Computed values

Within DFT (r2SCAN), ScGaO3 in No. 12 is found to have a calculated Kane energy of the transition across the least direct gap of 1.77 eV.
Ba2AgScO4 in No. 123 (gap: HSE06, wavelength: 589, thickness: 500) was studied in DFT (r2SCAN), where its calculated Kane energy of the transition across the least direct gap equals 0.12 eV.
TeO2 in P212121 was studied in DFT (r2SCAN), where its calculated Kane energy of the transition across the least direct gap equals 1.30 eV.
Within DFT (r2SCAN), KSbS2 in No. 15 is found to have a calculated Kane energy of the transition across the least direct gap of 0.00 eV.
Within DFT (r2SCAN), NaInS2 in No. 166 is found to have a calculated Kane energy of the transition across the least direct gap of 0.00 eV.
Within DFT (r2SCAN), Hg2P3Cl in No. 15 (gap: own, wavelength: 1550, thickness: 500) is found to have a calculated Kane energy of the transition across the least direct gap of 0.68 eV.
Within r²SCAN+D4, alpha-germanium monoselenide (gap: HSE06, wavelength: 589, thickness: 500) is found to have a calculated Kane energy of the transition across the least direct gap of 0.11 eV.
Within DFT (r2SCAN), MgZnO2 in No. 156 is found to have a calculated Kane energy of the transition across the least direct gap of 3.32 eV.